Simulation summary

GeBrF3 [No. 36], at 3 GPa
functional: rVV10
remark: doubtful
hole conductivity effective mass (directional harmonic mean): 1.727 m₀

thiourea [No. 26]
functional: HSE06+D3
remark: doubtful
hole conductivity effective mass (directional harmonic mean): 1.550 m₀

La4PtO8 [Cmmm], at 1.5 GPa
functional: DFT (r2SCAN)
remark: doubtful
hole conductivity effective mass (directional harmonic mean): 8.882 m₀

LiYbS2 [R-3m]
functional: DFT-PBEsol
remark: 4f levels left out
hole conductivity effective mass (directional harmonic mean): 0.787 m₀
Hill shear modulus: 36.17 GPa
Hill Young's modulus E_H: 89.14 GPa
C11: 129.6 GPa
C12: 33.47 GPa

MgSn2O3 [C2/m], -2% biaxial strain in the (001) plane
functional: rev-vdW-DF2
hole conductivity effective mass (directional harmonic mean): 1.022 m₀
strain energy E_s: 6.675 meV/atom
mean in-plane stress σ_∥ (positive = tensile): -2.981 GPa

MnC18N5H16O4 [No. 2], +4.5% uniaxial strain along [001], other dimensions held
functional: hybrid DFT (HSE06)
remark: doubtful
hole conductivity effective mass (directional harmonic mean): 1.819 m₀

GST124, nanosheet
functional: DFT (r2SCAN)
hole conductivity effective mass (directional harmonic mean): 0.219 m₀

TaAg2LiSe4 [No. 82]
functional: DFT (r2SCAN)
hole conductivity effective mass (directional harmonic mean): 0.872 m₀

Y4C3 [No. 220]
functional: DFT-PBEsol
hole conductivity effective mass (directional harmonic mean): 0.130 m₀

anti-Ruddlesden-Popper Sr4Sb2O
functional: TASK
hole conductivity effective mass (directional harmonic mean): 0.416 m₀

4H-GeC [P63mc], -4.5% uniaxial strain along [0001]
functional: DFT (r2SCAN)
hole conductivity effective mass (directional harmonic mean): 0.386 m₀
strain energy E_s: 37.32 meV/atom
uniaxial stress σ (positive in tension): -22.74 GPa

α-ZrBaP2O8 [No. 12]
functional: hybrid DFT (HSE06)
remark: doubtful
hole conductivity effective mass (directional harmonic mean): 2.635 m₀

Tl2LiAlH6 [Fm-3m]
functional: DFT-PBEsol
hole conductivity effective mass (directional harmonic mean): 0.383 m₀
Hill shear modulus: 19.00 GPa
Hill Young's modulus E_H: 48.99 GPa
C11: 54.48 GPa
C12: 30.79 GPa

Sr6SbP5 [No. 157], on the lattice of Ca6SbP5
functional: BLYP
remark: doubtful: the gap is so narrow that the bands may be inverted
hole conductivity effective mass (directional harmonic mean): 0.522 m₀

Ag2SbAlSe4 [Ama2]
functional: EV93
remark: doubtful: the gap is so narrow that the bands may be inverted
hole conductivity effective mass (directional harmonic mean): 0.517 m₀

carbon dioxide [No. 60]
functional: r²SCAN+D3(BJ)-ATM
hole conductivity effective mass (directional harmonic mean): 3.185 m₀